Compound & Symmetry & Theory & Result \\
\hline
Li3FeRhO5 & P-1 & r2SCAN+U & m_e* at 7° from a 11 mₑ; effective electron mass at 20° to the [111] direction 19 mₑ \\
CsRb(O2)2 & C2/m & DFT (r2SCAN) & effective electron mass at 2° to the [10−1] direction 1.3 mₑ; electron effective mass along [101] 2.4 mₑ; electron effective mass along b 3.5 mₑ \\
V2Cu3Sb4 & P63/mmc & DFT (r2SCAN) & net magnetization 0.00 μB per atom \\
alpha-HgS & - & r2SCAN+rVV10 & Bader volume averaged over Hg sites 23.5 Å³; Bader volume averaged over S sites 24.1 Å³ \\
CrCoIr6 & P4/mmm & DFT (r2SCAN) & L* value 86; colour parameter a* 1; b* value -2; CIELAB chroma 2 \\
AgCrS2 & R-3m & hybrid DFT (HSE06) & theoretical E_g (direct) 2.52 eV \\
BaAgAlSn2 & I-4m2 & DFT (r2SCAN) & interband ε_2 averaged over 800–2500 nm 26 \\
Sr2MgFeO6 & Fm-3m & r2SCAN+U & real part of the dielectric function at 633 nm 8.5; imaginary dielectric function ε_2(633 nm) 0.65 \\
La2RhAu & R-3m & DFT (r2SCAN) & n(La 5d) per atom summed over filled states 2.0; normalized first moment of the occupied La 5d projected density of states about E_F -2.25 eV; n(La 4f) per atom summed over filled states 0.2; normalized first moment of the occupied La 4f projected density of states about E_F -2.09 eV; n(Rh 4d) per atom summed over filled states 8.4; normalized first moment of the occupied Rh 4d projected density of states about E_F -2.45 eV \\
CrV(P2O7)2 & P1 & r2SCAN+U & single-crystal elastic constant C11 167 GPa; single-crystal elastic constant C12 55.5 GPa; single-crystal elastic constant C13 39.3 GPa; single-crystal elastic constant C22 130 GPa; single-crystal elastic constant C23 71.0 GPa; single-crystal elastic constant C33 113 GPa \\
V4O7F5 & P1 & r2SCAN+U & splitting between the top valence band and the next same-spin band 1.08 eV \\
Li2B2S5 & Cmcm & DFT (r2SCAN) & single-crystal elastic constant C44 7.2 GPa; single-crystal elastic constant C55 6.8 GPa; single-crystal elastic constant C66 7.3 GPa \\
RbPaOBr4 & C2/m & r2SCAN+rVV10 & hole effective mass along the b axis 0.72 mₑ; m_h* (2° from a) 2.8 mₑ; hole effective mass at 2 degrees from the direction perpendicular to the ab plane 4.0 mₑ \\
Gd3CuO6 & P-1 & DFT (r2SCAN) & elastic shear modulus 59.1 GPa; Young's modulus E 155 GPa; Poisson's ratio σ 0.31; density ρ 7.85 g/cm³; incompressibility K 131 GPa; universal anisotropy 1.4 \\
Y2AuZn7 & P-4m2 & DFT (r2SCAN) & Bader volume averaged over Y sites 16.7 Å³; Bader volume averaged over Au sites 24.9 Å³; Bader volume averaged over Zn sites 17.4 Å³ \\
Ca2Pt6As & C2/m & DFT (r2SCAN) & volume-normalised absorption cross-section of a small spherical particle in water over 400–700 nm 18 μm²/μm³; volume-normalised absorption cross-section of a small spherical particle in water over 700–1350 nm 4.1 μm²/μm³ \\
Zn2InRuO6 & C2/c & DFT (r2SCAN) & Ru–O nearest-neighbor distance 1.89 angstrom; Zn–O nearest-neighbor distance 1.92 angstrom; In–O nearest-neighbor distance 2.12 angstrom \\
Bi4O7 & P-1 & DFT (r2SCAN) & single-crystal elastic constant C45 -12.6 GPa; single-crystal elastic constant C46 -0.3 GPa; single-crystal elastic constant C56 4.7 GPa \\
Y8Sb3AsTe4 & R-3m & r2SCAN+rVV10 & EFG V_zz (Sb) 1.25 ×10²¹ V/m²; Sb quadrupolar asymmetry parameter η_Q 0.71; Sb quadrupolar coupling magnitude 16.3 MHz; position of the highest-frequency peak in the antimony NQR spectrum 4.54 MHz; EFG V_zz (As) 1.19 ×10²¹ V/m²; As quadrupolar asymmetry parameter η_Q 0.00 \\
Rb4AuI2Br & P2/m & r2SCAN+rVV10 & electron effective mass 0.86 mₑ \\
CaSc5Bi6 & C2/m & r2SCAN+rVV10 & ΔH_f -0.86 eV per atom \\
Cd(SH)Cl & Pmn21 & DFT (r2SCAN) & cell volume per atom 19.7 A^3/atom \\
Tl2NpO2Cl4 & C2/m & r2SCAN+rVV10 & J_s 0.053 T \\
La8PdAg2 & C2/m & DFT (r2SCAN) & single-crystal elastic constant C11 57.2 GPa; single-crystal elastic constant C12 25.6 GPa; single-crystal elastic constant C13 30.0 GPa; single-crystal elastic constant C22 53.4 GPa; single-crystal elastic constant C23 32.6 GPa; single-crystal elastic constant C33 51.8 GPa \\
Y4RuAl12 & Im-3m & DFT (r2SCAN) & density of states at the Fermi energy 0.43 per eV per atom \\
ordered Mg0.5Zn0.5Au7 & P4/mmm & DFT (r2SCAN) & Au 5d projected DOS at the Fermi level (states/eV per Au atom) 0.090; Zn 3d projected DOS at the Fermi level (states/eV per Zn atom) 0.004 \\
brown phase BaNd2CuO5 & - & r2SCAN+U & n(O 2p) per atom summed over filled states 5.0; normalized first moment of the occupied O 2p projected density of states about the VBM -2.26 eV \\
Fe2RhGe & F-43m & DFT (r2SCAN) & cell volume per atom 12.7 A^3/atom \\
CaMg3Zn3 & P21/m & DFT (r2SCAN) & theoretical band-gap energy 0.00 eV \\
Pa3N4Se & P4/mmm & DFT (r2SCAN) & bare plasma frequency ω_pl 0.85 eV; Fermi velocity v_F (rms) 1.69 ×10⁵ m/s; ρλ 123 ×10⁻¹⁶ Ω m²; lowest plasma frequency ω_p 0.81 eV; plasma frequency along the direction where it is highest 0.94 eV; electrical resistivity times electron mean free path (ρ·λ) for transport along the best axis 92.6 ×10⁻¹⁶ Ω m² \\
CaCuAgIn & F-43m & DFT (r2SCAN) & interband part of Im ε(ω) at a photon energy of 0.5 eV 41; interband part of Im ε(ω) at a photon energy of 0.75 eV 26; interband part of Im ε(ω) at a photon energy of 1 eV 23; interband part of Im ε(ω) at a photon energy of 1.25 eV 23; interband part of Im ε(ω) at a photon energy of 1.5 eV 23; interband part of Im ε(ω) at a photon energy of 2 eV 11 \\
Cs2Mo3O9(TeO3) & P63 & DFT (r2SCAN) & EFG V_zz (Mo) 9.02 ×10²¹ V/m²; Mo quadrupolar asymmetry parameter η_Q 0.84; Mo quadrupolar coupling magnitude 4.80 MHz; position of the highest-frequency peak in the molybdenum NQR spectrum 1.30 MHz; EFG V_zz (Te) -48.4 ×10²¹ V/m²; Te quadrupolar asymmetry parameter η_Q 0.00 \\